Computed values

| Compound | Symmetry | System | Method | Remark | ¹⁷⁷Hf Fermi contact hyperfine interaction [MHz] | ¹⁷⁷Hf dipolar HFC A_dip (A∥ = A_iso + 2A_dip) [MHz] |
|---|---|---|---|---|---|---|
| hafnium dioxide (HfO2) | Pca2_1 | Ta atom occupying a Hf lattice site, charge -1, spin 1, about C1 symmetry, nucleus: Hf with 7 O at 2.05 to 2.23 Å, 3.42 Å from the atom with the most spin, mean of 2 alike | HSE06 hybrid DFT | hardly checked against measurements for such a metal; the electron may be partly the host's own; the isotropic part lacks core polarization | 8.03 | -0.23 |